First-principles data

BiTiHfP (No. 164) by r2SCAN meta-GGA => Bi 6p PDOS per atom integrated over occupied states 3.6, DOS-weighted average of E − EF over occupied Bi 6p states -2.92 eV, P 3p PDOS per atom integrated over occupied states 3.8, DOS-weighted average of E − EF over occupied P 3p states -4.28 eV
CeNa3I4Br2 (No. 5) by r2SCAN+U => Ce 5d PDOS per atom integrated over occupied states 1.7, Ce 4f PDOS per atom integrated over occupied states 1.2, occupied Ce 4f band centre relative to the VBM -0.08 eV, I 5p PDOS per atom integrated over occupied states 5.5, occupied I 5p band centre relative to the VBM -1.45 eV, Br 4p PDOS per atom integrated over occupied states 5.6
CoTaP (No. 62) by r2SCAN meta-GGA => Ta 5d PDOS per atom integrated over occupied states 4.3, DOS-weighted average of E − EF over occupied Ta 5d states -3.71 eV, Co 3d PDOS per atom integrated over occupied states 7.9, DOS-weighted average of E − EF over occupied Co 3d states -2.58 eV, P 3p PDOS per atom integrated over occupied states 3.6, DOS-weighted average of E − EF over occupied P 3p states -6.15 eV
VNi3Te2Se2 (No. 35) by r2SCAN meta-GGA => Ni 3d PDOS per atom integrated over occupied states 8.8, DOS-weighted average of E − EF over occupied Ni 3d states -1.81 eV, V 3d PDOS per atom integrated over occupied states 4.0, DOS-weighted average of E − EF over occupied V 3d states -2.03 eV, Te 5s PDOS per atom integrated over occupied states 1.8, DOS-weighted average of E − EF over occupied Te 5s states -11.72 eV